Formula; Symmetry; Case; expt.; Method; Remark; Largest local spin magnetic moment μ_spin [μB]
CoCr3Li3O8; C2/m, no. 12; -; -; PBE+U; -; 2.910
nickel(II) oxide; R-3m, no. 166; -; ordered moment = 1.8 μB (NaCl type, rhombohedrally distorted, for Ni); LDA; -; 1.188
spinel V2AlO4; Fd-3m, no. 227; started as Imma; -; HSE; "not the ground state; doubtful: the cell's symmetry or starting geometry may have kept it from a lower structure"; 2.240
VTaSe5; I4mm, no. 107; at 2 GPa; -; GGA-PBE; doubtful; 0.225